Within GFN1-xTB (tight binding), C₆HfSi₅ [No. 146] (-1.5% biaxial strain in the (0001) plane) is found to have a cell volume per atom of 11.8 A^3/atom.